Simulation summary

amorphous form of Ga<sub>2</sub>O<sub>3</sub>, Ga atom (neighbours O at 1.87, 1.88, 1.93, 1.94 and 2.11 Å; nearest metal Ga at 2.85 Å; 3.89 Å from the defect) at an O vacancy holding one H (charge 0; as H on metal; the missing O was bonded to 3 Ga; nearest metals Ga at 1.6 Å, Ga at 1.8 Å, Ga at 2.3 Å, Ga at 3.3 Å and Ga at 3.7 Å) by HSE06 on r2SCAN geometries (remark: not checked against measurements; a learned potential made the glass; this method's Ga and In couplings were 30 to 70% too small in two measured radicals; the isotropic part lacks core polarization; this form is never the stable one in HSE06) => ⁶⁹Ga isotropic HFC constant 47.7 MHz, ⁶⁹Ga principal HFCC (smallest in magnitude) 45.9 MHz, principal ⁶⁹Ga HFCC (middle in magnitude) 46.1 MHz, largest-magnitude principal value of the ⁶⁹Ga hyperfine tensor 51.1 MHz
amorphous In-Ga mixed oxide with a molar In-to-Ga ratio of 1:5, Ga atom (neighbours O at 1.87, 1.87 and 1.89 Å; nearest metal In at 2.95 Å; 1.66 Å from the defect) with the most spin in its sphere at an O vacancy holding one H (charge 0; as H on metal; the missing O was bonded to 1 In and 2 Ga; nearest metals Ga at 1.7 Å, In at 1.9 Å, Ga at 2.3 Å, Ga at 3.3 Å and In at 3.4 Å) by r2SCAN meta-GGA (remark: not checked against measurements; a learned potential made the glass; this method's Ga and In couplings were 30 to 70% too small in two measured radicals; the isotropic part lacks core polarization; this form is never the stable one in HSE06) => ⁶⁹Ga isotropic HFC constant 2956 MHz, ⁶⁹Ga principal HFCC (smallest in magnitude) 2886 MHz, principal ⁶⁹Ga HFCC (middle in magnitude) 2889 MHz, largest-magnitude principal value of the ⁶⁹Ga hyperfine tensor 3093 MHz
a-InGaZnO (In:Ga:Zn = 1:3:2), Ga atom (neighbours O at 1.82, 1.85 and 1.86 Å; nearest metal Ga at 3.04 Å; 1.83 Å from the defect) with the most spin in its sphere at an O vacancy with one H 3.6 Å away (charge 0; as H on metal; the missing O was bonded to 1 Ga and 3 Zn; the metals nearest to the vacant site are Zn at 1.4 Å, Ga at 1.8 Å, Ga at 3.2 Å, Zn at 3.4 Å and Ga at 3.6 Å) by LAK on r2SCAN geometries (remark: not checked against measurements; a learned potential made the glass; the isotropic part lacks core polarization; this form is never the stable one in HSE06) => ⁶⁹Ga isotropic HFC constant 1587 MHz, ⁶⁹Ga principal HFCC (smallest in magnitude) 1516 MHz, principal ⁶⁹Ga HFCC (middle in magnitude) 1520 MHz, largest-magnitude principal value of the ⁶⁹Ga hyperfine tensor 1725 MHz
a-InGaZnO (In:Ga:Zn = 1:3:6), Ga atom (neighbours O at 1.80, 1.83 and 1.84 Å; H at 1.74 Å; nearest metal Zn at 2.93 Å; 1.74 Å from the defect) at an O vacancy holding one H (charge 0; as H on metal; the missing O was bonded to 2 Ga and 2 Zn; nearest metals Zn at 2.0 Å, Zn at 2.1 Å, Ga at 2.1 Å, Ga at 2.3 Å and Zn at 3.1 Å) by LAK on r2SCAN geometries (remark: not checked against measurements; a learned potential made the glass; the isotropic part lacks core polarization; this form is never the stable one in HSE06) => ⁶⁹Ga isotropic HFC constant 55.6 MHz, ⁶⁹Ga principal HFCC (smallest in magnitude) 48.9 MHz, principal ⁶⁹Ga HFCC (middle in magnitude) 49.2 MHz, largest-magnitude principal value of the ⁶⁹Ga hyperfine tensor 68.7 MHz
amorphous Ga-Zn mixed oxide with a molar Ga-to-Zn ratio of 5:1, Ga atom (neighbours O at 1.85, 1.86 and 1.89 Å; H at 2.10 Å; nearest metal Ga at 2.70 Å; 1.72 Å from the defect) with the most spin in its sphere at an O vacancy holding one H (charge 0; as H on metal; the missing O was bonded to 3 Ga; nearest metals Ga at 1.6 Å, Ga at 1.7 Å, Ga at 2.3 Å, Ga at 3.3 Å and Ga at 3.4 Å) by HSE06 on r2SCAN geometries (remark: not checked against measurements; a learned potential made the glass; this method's Ga and In couplings were 30 to 70% too small in two measured radicals; the isotropic part lacks core polarization; this form is never the stable one in HSE06) => ⁶⁹Ga isotropic HFC constant 2583 MHz, ⁶⁹Ga principal HFCC (smallest in magnitude) 2518 MHz, principal ⁶⁹Ga HFCC (middle in magnitude) 2519 MHz, largest-magnitude principal value of the ⁶⁹Ga hyperfine tensor 2713 MHz
amorphous In-Ga-Zn oxide (In:Ga:Zn = 1:4:1), Ga atom (neighbours O at 1.84, 1.86 and 1.87 Å; nearest metal Zn at 2.92 Å; 1.92 Å from the defect) with the most spin in its sphere at an O vacancy holding one H (charge 0; as H on metal; the missing O was bonded to 1 In and 2 Ga; nearest metals Ga at 1.7 Å, Ga at 1.9 Å, In at 2.4 Å, Ga at 3.4 Å and Zn at 3.5 Å) by LAK on r2SCAN geometries (remark: not checked against measurements; a learned potential made the glass; it may ionize in a larger cell; the isotropic part lacks core polarization; this form is never the stable one in HSE06) => ⁶⁹Ga isotropic HFC constant 3144 MHz, ⁶⁹Ga principal HFCC (smallest in magnitude) 3063 MHz, principal ⁶⁹Ga HFCC (middle in magnitude) 3064 MHz, largest-magnitude principal value of the ⁶⁹Ga hyperfine tensor 3303 MHz
amorphous In-Ga-Zn oxide (In:Ga:Zn = 2:3:1), Ga atom (neighbours O at 1.81, 1.85 and 1.85 Å; nearest metal In at 2.97 Å; 1.63 Å from the defect) at an O vacancy with one H 2.3 Å away (charge 0; as H on metal; the missing O was bonded to 2 In and 1 Ga; the metals nearest to the vacant site are Ga at 1.6 Å, In at 1.9 Å, In at 3.3 Å, In at 3.4 Å and Ga at 3.6 Å) by r2SCAN meta-GGA (remark: not checked against measurements; a learned potential made the glass; this method's Ga and In couplings were 30 to 70% too small in two measured radicals; the isotropic part lacks core polarization; this form is never the stable one in HSE06) => ⁶⁹Ga isotropic HFC constant 950 MHz, ⁶⁹Ga principal HFCC (smallest in magnitude) 892 MHz, principal ⁶⁹Ga HFCC (middle in magnitude) 898 MHz, largest-magnitude principal value of the ⁶⁹Ga hyperfine tensor 1060 MHz
amorphous Ga-Zn mixed oxide with a molar Ga-to-Zn ratio of 1:5, Ga atom (neighbours O at 1.90, 1.91, 1.92, 1.94 and 2.16 Å; nearest metal Zn at 2.75 Å; 4.41 Å from the defect) at an O vacancy (charge +1; the missing O was bonded to 1 Ga and 3 Zn; nearest metals Ga at 1.7 Å, Zn at 2.0 Å, Zn at 2.6 Å, Zn at 2.8 Å and Ga at 3.2 Å) by r2SCAN meta-GGA (remark: not checked against measurements; a learned potential made the glass; this method's Ga and In couplings were 30 to 70% too small in two measured radicals; the isotropic part lacks core polarization; this form is never the stable one in HSE06) => ⁶⁹Ga isotropic HFC constant 23.1 MHz, ⁶⁹Ga principal HFCC (smallest in magnitude) 21.1 MHz, principal ⁶⁹Ga HFCC (middle in magnitude) 21.3 MHz, largest-magnitude principal value of the ⁶⁹Ga hyperfine tensor 26.8 MHz
a-InGaZnO (In:Ga:Zn = 2:1:1), Ga atom (neighbours O at 1.79, 1.82 and 1.84 Å; H at 1.73 Å; nearest metal Zn at 3.15 Å; 1.73 Å from the defect) at an O vacancy holding one H (charge 0; as H on metal; the missing O was bonded to 2 In and 1 Ga; nearest metals In at 1.7 Å, Ga at 2.0 Å, In at 2.2 Å, Zn at 3.8 Å and In at 3.9 Å) by LAK on r2SCAN geometries (remark: not checked against measurements; a learned potential made the glass; it may ionize in a larger cell; the isotropic part lacks core polarization; this form is never the stable one in HSE06) => ⁶⁹Ga isotropic HFC constant 150 MHz, ⁶⁹Ga principal HFCC (smallest in magnitude) 131 MHz, principal ⁶⁹Ga HFCC (middle in magnitude) 131 MHz, largest-magnitude principal value of the ⁶⁹Ga hyperfine tensor 188 MHz
amorphous Ga-Zn mixed oxide with a molar Ga-to-Zn ratio of 1:1, Ga atom (neighbours O at 1.83, 1.84, 1.86 and 1.95 Å; nearest metal Zn at 2.77 Å; 4.62 Å from the defect) at an O vacancy holding one H (charge 0; as H on metal; the missing O was bonded to 1 Ga and 2 Zn; nearest metals Ga at 1.7 Å, Zn at 2.0 Å, Zn at 2.1 Å, Ga at 2.9 Å and Zn at 3.3 Å) by HSE06 on r2SCAN geometries (remark: not checked against measurements; a learned potential made the glass; it may ionize in a larger cell; this method's Ga and In couplings were 30 to 70% too small in two measured radicals; the isotropic part lacks core polarization; this form is never the stable one in HSE06) => ⁶⁹Ga isotropic HFC constant 80.7 MHz, ⁶⁹Ga principal HFCC (smallest in magnitude) 78.8 MHz, principal ⁶⁹Ga HFCC (middle in magnitude) 79.0 MHz, largest-magnitude principal value of the ⁶⁹Ga hyperfine tensor 84.2 MHz
a-InGaZnO (In:Ga:Zn = 5:1:6), Ga atom (neighbours O at 1.85, 1.87 and 1.90 Å; nearest metal Zn at 2.78 Å; 1.83 Å from the defect) with the most spin in its sphere at an O vacancy holding one H (charge 0; as H on metal; the missing O was bonded to 1 In, 1 Ga and 1 Zn; nearest metals Zn at 1.7 Å, Ga at 1.8 Å, In at 2.3 Å, Zn at 3.4 Å and Zn at 3.5 Å) by LAK on r2SCAN geometries (remark: not checked against measurements; a learned potential made the glass; it may ionize in a larger cell; the isotropic part lacks core polarization; this form is never the stable one in HSE06) => ⁶⁹Ga isotropic HFC constant 1820 MHz, ⁶⁹Ga principal HFCC (smallest in magnitude) 1747 MHz, principal ⁶⁹Ga HFCC (middle in magnitude) 1749 MHz, largest-magnitude principal value of the ⁶⁹Ga hyperfine tensor 1965 MHz